compound, case, theory, remark, result
clean copper (111) surface, "reaction [I]* + Ru(EtCp)2 → EtCp* + [I]Ru(EtCp) (Ru(EtCp)2 = bis(ethylcyclopentadienyl)ruthenium) at a full inhibitor layer of iodoethane (bound by EtI → C2H5* + I*; 2.7 per nm²), less one molecule per cell,, 1.48 nm² cell", optB88-vdW//r2SCAN+rVV10, not checked against measurements; an unconfirmed saddle, transition-state energy (relative to the separated reactants) 0.85 eV; activation barrier (from the adsorbed state) 2.08 eV
amorphous Al2O3 with 7.2 OH per nm², "reaction O-H* + MoF6 → O-MoF5* + HF at a full inhibitor layer of acetic acid (bound by AcOH + OH* → C2H3O2* + H2O; 5.4 per nm²), 1.11 nm² cell", r2SCAN+rVV10, "not checked against measurements; from a constrained structure, not a true saddle; one patch of a glass that a learned potential made; the constraint may raise the top; the reference layer relaxed to a lower form; the slab has a lower form; the true top may be higher", "transition-state energy (relative to the separated reactants) 2.21 eV; activation barrier (from the adsorbed state) 2.90 eV; shift of the transition-state energy by the inhibitor (inhibited less uninhibited surface, each at its best site) 3.46 eV"
amorphous SiO₂ film surface with an areal OH density of 4.1/nm², "reaction Ru(tmm)(CO)3 → Ru(tmm)(CO)2* + CO (Ru(tmm)(CO)3 = tricarbonyl(trimethylenemethane)ruthenium) at a full inhibitor layer of tris(dimethylamino)(methyl)silane (bound by SiMe(NMe2)3 + H* → SiC5H15N2* + C2H7N; 1.4 per nm²), less one molecule per cell,, 1.45 nm² cell", r2SCAN+rVV10, not checked against measurements; an unconfirmed saddle; one patch of a glass that a learned potential made; the slab has a lower form, "transition-state energy (relative to the separated reactants) 1.10 eV; activation barrier (from the adsorbed state) 1.90 eV; shift of the transition-state energy by the inhibitor (inhibited less uninhibited surface, each at its best site) 0.07 eV"
clean ruthenium (0001) surface, "reaction [C5H6O2]H* + Hf(NMe2)4 → [C5H6O2]Hf(NMe2)3* + HNMe2 (Hf(NMe2)4 = tetrakis(dimethylamido)hafnium) at a full inhibitor layer of acetylacetone (enol) (bound by Hacac → C5H7O2* + ½ H2; 2.5 per nm²), less one molecule per cell,, 1.57 nm² cell", r2SCAN+rVV10, not checked against measurements; a higher saddle may lie on the way; an unconfirmed saddle, transition-state energy (relative to the separated reactants) -0.81 eV; activation barrier (from the adsorbed state) 0.24 eV
amorphous HfO2 with 6.7 OH per nm², "reaction O-H* + HfCp(NMe2)3 → O-Hf(C5H5)(NMe2)2* + HNMe2 (HfCp(NMe2)3 = (cyclopentadienyl)tris(dimethylamido)hafnium) at a full inhibitor layer of trichloro(propyl)silane (bound by Si(nPr)Cl3 + H* → SiC3H7Cl2* + HCl; 2.5 per nm²), 1.19 nm² cell", rev-vdW-DF2//r2SCAN+rVV10, not checked against measurements; a higher saddle may lie on the way; a spectator ligand has slipped on or left its metal; an unconfirmed saddle; one patch of a glass that a learned potential made, "transition-state energy (relative to the separated reactants) 2.11 eV; activation barrier (from the adsorbed state) 2.84 eV; shift of the transition-state energy by the inhibitor (inhibited less uninhibited surface, each at its best site) 3.51 eV"
amorphous Si3N4 with 4.3 NH2 and 4.3 NH per nm², "reaction [CHO2]* + MoO2Cl2 → Cl* + [CHO2]MoO2Cl at a full inhibitor layer of HCOOH (bound by HCOOH + NH2* → CHO2* + NH3; 4.3 per nm²), less one molecule per cell,, 1.16 nm² cell", rev-vdW-DF2//r2SCAN+rVV10, not checked against measurements; an unconfirmed saddle; its edge-sharing tetrahedra may be unusually reactive; one patch of a glass that a learned potential made; the slab has a lower form, transition-state energy (relative to the separated reactants) 0.70 eV; activation barrier (from the adsorbed state) 1.59 eV
clean TiN(100), "reaction MoO2Br2 → MoO2Br* + Br* at a full inhibitor layer of bis(dimethylamino)dimethylsilane (bound by SiMe2(NMe2)2 → SiC4H12N* + C2H6N*; 1.1 per nm²), 1.78 nm² cell", optB88-vdW//r2SCAN+rVV10, "not checked against measurements; from a constrained structure, not a true saddle", "transition-state energy (relative to the separated reactants) -3.28 eV; activation barrier (from the adsorbed state) 0.37 eV; shift of the transition-state energy by the inhibitor (inhibited less uninhibited surface, each at its best site) 0.42 eV"
bare W(110), "reaction [C2H3O2]* + Ru(EtCp)2 → EtCp* + [C2H3O2]Ru(EtCp)* (Ru(EtCp)2 = bis(ethylcyclopentadienyl)ruthenium) at a full inhibitor layer of acetic acid (bound by AcOH → C2H3O2* + ½ H2; 7.4 per nm²), 1.48 nm² cell", r2SCAN+rVV10, "not checked against measurements; from a constrained structure, not a true saddle", transition-state energy (relative to the separated reactants) 9.26 eV; activation barrier (from the adsorbed state) 9.86 eV